Simulation summary

At the PET-OMat-S (machine-learned potential) level, hexagonal Zr3Cu2NiGa3 in P-62m shows an enthalpy of formation of -0.50 eV/atom.
At the r2SCAN+SOC level, tetragonal Ga4AlN4As in I-4m2 shows an enthalpy of formation of -0.58 eV/atom.
At the PBEsol level, K2MgGeSe4 in I-42m shows an enthalpy of formation of -0.95 eV/atom.
According to SOGGA, orthorhombic cadmium metavanadate (CdV2O6) in Amm2 has an enthalpy of formation of -2.01 eV/atom.
At the GAM level, chalcopyrite zinc silicon phosphide in I-42d shows an enthalpy of formation of -0.22 eV/atom. Measurements on it find a formation enthalpy of -123.9 kJ/mol.
According to PET-OMat-S (machine-learned potential), orthorhombic TiMoN2 in Amm2 has an enthalpy of formation of -1.12 eV/atom.
According to r2SCAN, orthorhombic HfV3C4 in Pmm2 has an enthalpy of formation of -0.14 eV/atom.
According to r2SCAN, rhombohedral ZrSn3S8 in R-3m has an enthalpy of formation of -0.79 eV/atom.
At the PBEsol level, hexagonal CePdSb in P6_3/mmc shows an enthalpy of formation of -0.93 eV/atom.
At the r2SCAN level, cubic K3TaS4 in P-43m shows an enthalpy of formation of -1.40 eV/atom.
According to TPSS, orthorhombic Mg2Ge3 in Pnnm has an enthalpy of formation of 0.01 eV/atom.
According to r2SCAN, tetragonal SrAgO2 in P4/mmm has an enthalpy of formation of -1.67 eV/atom.
According to LDA, TaMoCN in P-3m1 has an enthalpy of formation of -0.80 eV/atom.
At the LDA level, cubic ScZr3C in Pm-3m shows an enthalpy of formation of -0.31 eV/atom.
At the mBEEF level, NbW3Se7Te in P3m1 (remark: doubtful: it includes the strain energy of another functional's geometry) shows an enthalpy of formation of -0.48 eV/atom.
According to LDA, cubic Na2BiIO6 in Fm-3m has an enthalpy of formation of -1.11 eV/atom.
According to HSE06, hexagonal Nb3In in P6_3/mmc has an enthalpy of formation of 0.02 eV/atom.
At the HSE06 level, HfAlSi in P-62m (remark: doubtful: it includes the strain energy of another functional's geometry) shows an enthalpy of formation of -0.48 eV/atom.
According to PBEsol, monoclinic AlGaSb2O8 in P2 has an enthalpy of formation of -1.89 eV/atom.
At the optB88-vdW level, cubic Co3Si in Fm-3m shows an enthalpy of formation of -0.20 eV/atom.
At the N12 level, monoclinic ZnIn2Te2Se2 in C2 shows an enthalpy of formation of -0.41 eV/atom.
According to PBEsol, monoclinic YSc3O8 in Cm has an enthalpy of formation of -2.98 eV/atom.
According to SevenNet-l3i5 (machine-learned potential), triclinic PbB2ZrSO5 in P1 has an enthalpy of formation of -2.19 eV/atom.
According to r2SCAN+rVV10, ZnC2N2S2 in C2/m has an enthalpy of formation of -0.02 eV/atom.